DFT results

compound & symmetry & case & method & electronic DOS in a window of about ±0.2 eV centered on the Fermi energy [states/eV per atom] & mean carrier speed at the Fermi energy [10⁵ m/s] \\
\hline
B19 VPt & Pmma & -1.6% uniaxial strain along [010] & MGGAC & 1.006 & 3.288 \\